First-principles data

formula & space group & system & functional & result \\
\hline
YLuW$_2$N$_6$ (yttrium lutetium tungsten nitride) & C2/c & - & DFT (PBEsol) & YWN$_3$–LuWN$_3$ mixing energy (C2/c endmembers as reference) 11.44 meV/atom; harmonic average of the effective mass of holes over crystal directions 0.872 m_0 \\
Sr$_2$CaAg$_2$Al$_7$ intermetallic & C2/m & neutral point defect Sr$_\text{i}$, pure-element reservoirs, 36-atom supercell & DFT (PBEsol) & formation energy 2.56 eV \\